PET-OMat-S (machine-learned potential) predicts that a (100) slab of lead tin selenide PbSnSe₂ in P4/nmm, #129 (4.3-Å-thick slab) has a specific surface energy of 0.15 J m-2.

PBE predicts that a (11-20) slab of Ru-Ir compound RuIr in R-3m, #166 (8.1-Å-thick slab) has a specific surface energy of 2.93 J m-2.